DFT results

Within RPBE on rescaled r2SCAN geometries, cleavage along the (311) plane of cobalt disilicide (CoSi2) (Fm-3m) (fluorite, interlayer spacing at the cut 0.40 Å, complementary Co and Si terminations) (remark: not checked against measurements; may be of another magnetic state) is found to have an ideal work of separation to form two surfaces relaxed with (1×1) periodicity of 3.54 J m-2, a rigid W_sep (both faces together, unrelaxed) of 3.90 J m-2 and a critical stress σc for rigid cleavage, estimated at the r²SCAN peak-stress opening of 26.2 GPa.
the gas-phase ligand-exchange reaction VOCl3 + BH3 → VH(O)Cl2 + BH2Cl was studied in transition-state theory with Eckart tunneling on PBE0-D3(BJ)//ωB97X-D3(BJ) (remark: not checked against measurements; overstated, as the saddle lies below the reactants), where its log₁₀[k∞(100 °C)/(cm³ molec⁻¹ s⁻¹)] equals -12.5, its log₁₀[k∞(200 °C)/(cm³ molec⁻¹ s⁻¹)] equals -11.7, its log₁₀[k∞(300 °C)/(cm³ molec⁻¹ s⁻¹)] equals -11.6 and its log₁₀[k∞(400 °C)/(cm³ molec⁻¹ s⁻¹)] equals -11.8.